substitutional Si impurity at a lattice site 3.0 Å beneath the (100) surface of Mo / rev-vdW-DF2 (remark: this method missed its lab check on pure metals) / Si_Mo defect formation energy with chemical potentials from solid Si and solid Mo: -0.57 eV / solute segregation energy (zero at the corresponding site 4.6 Å deep, negative where this site is more stable): -0.50 eV